First-principles data

Na2HgSiSe3Te (space group Cm); GGA-PBEsol; average nearest-neighbor distance at the 4-coordinate Na site 2.983 Å